First-principles data

According to r2SCAN+rVV10//rev-vdW-DF2, SiBr2Cl2_ads → SiBrCl2_ads + Br_ads on silicon-terminated tetragonal MoSi2(112) (remark: the same calculation in rev-vdW-DF2 missed its lab check) has an energy barrier for the surface reaction from the adsorbed initial state of 0.54 eV and a saddle-point energy with respect to the gaseous reactant of 0.03 eV.